Calculated properties

Within r2SCAN-D4//ωB97X-D3(BJ), dissociative ionization of gaseous RuOBr3 into RuOBr2 + Br⁺ + 2 e⁻ by electron impact (remark: not checked against measurements; a ground state's spin is unsure) is found to have a thermochemical threshold energy at 0 K of 14.12 eV.